Compound & System & Method & Remark & Binding energy Eb of the indium 3d5/2 level with respect to the vacuum level of the surface without adsorbates (calibrated to one measured line) [eV] \\
\hline
OH-terminated bixbyite In₂O₃(111) with a bridging OH density of 3.4 nm⁻² & surface In atom (bonded to 5 O, and to Br of the adsorbate; 1.6 Å below the adsorbate-free surface's top heavy atom) beside reacted HBr (split into Br (on In) and H (on O)), θ = 0.56 nm⁻² & PBEsol ΔSCF on r²SCAN+rVV10 geometries & its lab check passed, but had no case like this; its calibration, in a metal, may not carry over; other products may be lower & 448.77 \\
bare InP(110) & surface In atom (bonded to 3 P, and to N of the adsorbate; 0.3 Å below the adsorbate-free surface's top heavy atom; one of 2 alike) beside the adsorbed product of the step N2H4 → NHNH2* + H* (N2H4 dissociates at a bond to H), coverage 0.68 per nm² & HSE06 ΔSCF on r²SCAN+rVV10 geometries & its lab check passed, but had no case like this; its calibration, in a metal, may not carry over; the product may have lower forms & 449.08 \\